formula, symmetry, method, result
FeS14Si2Y6, "P3, trigonal", DFT (r2SCAN), Vzz(Fe) 14.9 ×10²¹ V/m²; electric field gradient asymmetry η at the iron nucleus 0.12
Br8Cu2KV, "P-1, triclinic", r2SCAN+rVV10, per-atom electron population of the occupied Br(4p) states 5.4; occupied Br 4p band centre relative to the VBM -2.64 eV
Ni2Sn2Y, "I4/mmm, tetragonal", DFT (r2SCAN), enthalpy of formation -0.4 eV per atom
FeGaZr4, "P4/mcc, tetragonal", DFT (r2SCAN), modulus of elasticity in shear 37.1 GPa; modulus of elasticity 100 GPa; lateral contraction ratio ν 0.35; crystallographic density Dx 6.87 g/cc; bulk modulus of elasticity 110 GPa; universal anisotropy index A^U 0.74
Ag3PS3, P21/c, DFT (r2SCAN), per-atom electron population of the occupied Ag(4d) states 9.8; occupied Ag 4d band centre relative to the VBM -3.55 eV; per-atom electron population of the occupied P(3p) states 2.9; per-atom electron population of the occupied S(3p) states 4.7; occupied S 3p band centre relative to the VBM -3.20 eV
C5H8N4O4, "Cc, monoclinic", r2SCAN+rVV10, enthalpy of formation -0.6 eV per atom
CaCl3K, "Cmcm, orthorhombic", r2SCAN+rVV10, computed Eg^dir 6.01 eV
C10H12Nd2O14, "P-1, triclinic", r2SCAN+rVV10, C24 5.5 GPa; C25 1.5 GPa; C26 7.5 GPa; C34 -11.5 GPa; C35 5.9 GPa; C36 3.7 GPa